{"compound": "NaN3 (sodium azide)", "space_group": "P-6m2, No. 187", "method": "r2SCAN", "static dielectric constant κ": 5.1, "observed": "NaN3 (R-3m): static permittivity 6.4"}
{"compound": "AgAu3Bi2", "space_group": "R-3m, No. 166", "method": "anisotropic Eliashberg theory in PBEsol", "superconducting transition temperature from anisotropic Eliashberg theory [K]": 0.5}
{"compound": "K3Nb(O2)4 (potassium tetraperoxoniobate)", "space_group": "I-42m, No. 121", "method": "r²SCAN+rVV10", "average volume per atom [Å^3/atom]": 14.6}
{"compound": "Rb2SrBeI6", "space_group": "C2/c, No. 15", "method": "HSE06", "calculated Eg (direct) [eV]": 4.81}
{"compound": "Lu6NiCu5Si6", "space_group": "P-62m, No. 189", "method": "r2SCAN", "calculated band gap Eg [eV]": 0.00}
{"compound": "Hf3GeO8", "space_group": "I-42m, No. 121", "method": "r²SCAN, harmonic", "min. optical phonon freq. at Γ (DFT-r2SCAN, neg. if imag.) [cm⁻¹]": 89, "maximum Γ-point phonon frequency ω_max (r²SCAN, no non-analytic term correction) [cm⁻¹]": 771, "r2SCAN frequency of the softest cell-doubling mode (imaginary shown as negative) [cm⁻¹]": 27, "phonon ω_min (r2SCAN, negative if imaginary, else 0) [cm⁻¹]": 0, "maximum phonon energy ħω_max (r²SCAN) [cm⁻¹]": 805, "r²SCAN mean phonon frequency [cm⁻¹]": 387}
{"compound": "LiNbMoO6", "space_group": "Pc, No. 7", "method": "r2SCAN", "average volume per atom [Å^3/atom]": 11.9}
{"compound": "YRhH3", "space_group": "Pm-3m, No. 221", "method": "PBEsol", "formation enthalpy [eV per atom]": -0.66}
{"compound": "CaPbTi2O6", "space_group": "Amm2", "method": "r2SCAN", "energy above the lowest-energy combination of other phases [meV/atom]": 13}
{"compound": "LiPtGa2", "space_group": "Fm-3m", "method": "r2SCAN", "solar absorptance αs (flat surface) [%]": 33, "quasi-static Q_LSPR (−ε1/ε2) at 800 nm": 1.32, "reflectance (800 nm) [%]": 76, "T_vis (daylight, 10 nm thick film) [%]": 42, "polarised reflectance contrast ΔR at 800 nm [points]": 0, "Ep,mid/Ep,max of the three principal plasma energies": 1}
{"compound": "AlN", "space_group": "F-43m", "method": "r²SCAN+rVV10", "crystallographic density Dx [g/cm3]": 3.27, "energy above the lowest-energy combination of other phases [meV/atom]": 24, "atomization energy per atom [eV per atom]": 5.92, "observed": "AlN (P63mc): density 3.25 g/cm³ (ceramic), cohesive energy 1113 kJ/mol (heats of formation)"}
{"compound": "TiIrSi", "space_group": "Pnma", "method": "r2SCAN", "magnetic moment per atom [μB/atom]": 0.00}
{"compound": "Ca2P2S6", "space_group": "P21/c, No. 14", "method": "r²SCAN with independent particles and HSE06's gap, at long wavelengths", "Δn(ω→0) in the IPA": 0.064, "independent-particle refractive index in the long-wavelength limit": 2.27}
{"compound": "CuInSnTe4", "space_group": "I-4, No. 82", "method": "HSE06", "calculated band gap Eg [eV]": 0.91}
{"compound": "Lu2ON", "space_group": "R-3m", "method": "r2SCAN", "crystallographic density Dx [g/cm3]": 12.19, "energy above the lowest-energy combination of other phases [meV/atom]": 79, "atomization energy per atom [eV per atom]": 6.65, "DOS(EF) [per eV per atom]": 0.22}
{"compound": "Li25Lu6Ir5", "space_group": "P4/mmm, No. 123", "method": "r²SCAN, for the best-conducting or the mean polarisation", "remark": "above a zero of ε1 at 3.47 eV that is too damped to count", "lowest plasmon energy (best-conducting or mean polarization) [eV]": 10.57}